Calculated properties

Task: estimate the r²SCAN result for Na3Li5Cl8 in R-3m.
Answer: shortest Li–Cl distance 2.58 Å and shortest Na–Cl distance 2.73 Å

Q: What does r2SCAN+rVV10 give for orthorhombic CdMg<sub>2</sub>S<sub>2</sub>Se in Cmc2<sub>1</sub>?
A: The number of electrons in occupied 4d states per Cd atom is 10, the VBM-referenced center of mass of the occupied Cd 4d partial DOS is -7.16 eV, the number of electrons in occupied 4p states per Se atom is 5.3, the VBM-referenced center of mass of the occupied Se 4p partial DOS is -1.23 eV, the number of electrons in occupied 3p states per S atom is 5.4 and the VBM-referenced center of mass of the occupied S 3p partial DOS is -1.73 eV.

Task: estimate the r2SCAN+U result for rhombohedral O<sub>10</sub>Th<sub>4</sub>U in R-3m.
Answer: number of electrons in occupied 6d states per Th atom 1.3, VBM-referenced center of mass of the occupied Th 6d partial DOS -4.75 eV, number of electrons in occupied 5f states per Th atom 0.6, VBM-referenced center of mass of the occupied Th 5f partial DOS -3.44 eV, number of electrons in occupied 6d states per U atom 1.4 and VBM-referenced center of mass of the occupied U 6d partial DOS -4.79 eV

Q: What does r2SCAN+rVV10 give for cubic Br<sub>6</sub>Rb<sub>2</sub>Se in Fm-3m?
A: The effective mass of electrons is 0.37 m₀.

Task: estimate the HSE result for monoclinic K<sub>2</sub>S<sub>6</sub>Tb<sub>2</sub>Zr in C2/m (remark: 4f levels left out).
Answer: calculated minimum direct band gap 3.10 eV

Q: What does r2SCAN+rVV10 give for rock-salt SrTe in Fm-3m?
A: The formation enthalpy is -2.04 eV atom⁻¹.

Q: What does r²SCAN give for rhombohedral CrNa<sub>4</sub>Rh<sub>3</sub>S<sub>8</sub> in R-3m?
A: The conduction-band effective mass parallel to the ab plane is 0.41 m₀ and the effective electron mass in the c direction is 0.97 m₀.

Q: What does r2SCAN+rVV10 give for triclinic OSe<sub>3</sub>Te in P1?
A: The mean Bader effective charge Q<sub>B</sub> of Te is 1.61 e, the mean Bader effective charge Q<sub>B</sub> of Se is -0.14 e and the mean Bader effective charge Q<sub>B</sub> of O is -1.18 e.